DFT results

[r2SCAN on HSE06 geometries] InGaZnO4 (P2/m, #10), substitutional technetium on the gallium site, Ga and Zn ordered in rows, charge 0, spin 2, about Cs symmetry, nucleus: Tc with 5 O at 2.00 to 2.20 Å, part of the defect and with the most spin (remark: not checked against measurements): quadrupole coupling constant CQ of ⁹⁹Tc = 13.6 MHz